Calculated properties

Y2CuAl3 (space group R-3m, no. 166) / r²SCAN (remark: the crystal is unstable) / energy liberated by reaction with solid Al: 0.75 eV per Al atom
alpha-tungsten silicide / r²SCAN / energy liberated by reaction with solid Al: 0.03 eV per Al atom / mass of Al taken up in step 1 relative to initial sample mass: 56.2 %